Simulation summary

Within DFT (r2SCAN), orthorhombic chromium thorium nitride CrTh2N3 [Immm] is found to have a mean atomic volume of 14.6 Å³ per atom.
Within DFT (r2SCAN), tetragonal U-Sn-Bi compound USn2Bi [P4/mmm] is found to have a mean atomic volume of 26.9 Å³ per atom.
Within DFT (r2SCAN), PdAsP [Cc] is found to have a mean atomic volume of 18.4 Å³ per atom.
rhombohedral NaB2AsO6 [R-3] was studied in DFT (r2SCAN), where its mean atomic volume equals 9.7 Å³ per atom.
cubic La-Sc compound La3Sc [Pm-3m] was studied in DFT-PBE, where its mean atomic volume equals 33.6 Å³ per atom.
Within DFT (r2SCAN), tetragonal barium silver indium telluride Ba2AgInTe4 [I-42m] is found to have a mean atomic volume of 33.8 Å³ per atom.
Within DFT (r2SCAN), rhombohedral Ca-Co compound CaCo3 [R-3m] is found to have a mean atomic volume of 14.9 Å³ per atom.
Ca6MoH12 [R-3] was studied in r2SCAN+rVV10, where its mean atomic volume equals 12.5 Å³ per atom.